Computed values

| crystal | symmetry | method | remark | result |
|---|---|---|---|---|
| Mo4GaGeC2 | #187 | TM | doubtful: it includes the strain energy of another functional's geometry | formation energy per atom -0.19 eV per atom |
| KHfS2 | R-3m | LDA | - | atomic volume 20.5 Å^3/atom |
| Mg4Sn3 | #71 | HSE06 | - | mean density of states in a window of roughly ±0.2 eV centred on E_F 0.320 states/eV per atom |
| RbCO | #139 | LDA | - | atomic volume 16.9 Å^3/atom |